Simulation summary

Within transition-state theory on rev-vdW-DF2//r²SCAN+rVV10 (no better than guessing on published processes), the initial uptake of tricarbonyl(trimethylenemethane)ruthenium after the inhibitor trimethoxy(propyl)silane (100 Pa; a layer with a one-molecule gap in each cell wherever it stays) on adsorbate-free Ru(0001) against model SiOCH (methylated a-SiO$_2$, 2.8 Si-bound CH$_3$ and 1.4 OH per square nanometre) (partial pressure of the precursor: 10 Pa) (remark: this method missed its lab check on sticking probabilities; first steps on ideal surfaces, not a film's selectivity; one patch of a glass that a learned potential made; the limits are for a further step that takes 1 s or no time; the slab may have a lower form; this approach missed its lab check on selectivity; uptake on Ru(0001) may be too high; uptake on SiOCH may be too low) is found to have a lower limit of log10 of the uptake rate on Ru(0001) over that on SiOCH (250 °C) of 9.9, a lower limit of log10 of the uptake rate on Ru(0001) over that on SiOCH (350 °C) of 9.0, a upper limit of log10 of the uptake rate on Ru(0001) over that on SiOCH (250 °C) of 12.3 and a upper limit of log10 of the uptake rate on Ru(0001) over that on SiOCH (350 °C) of 13.1.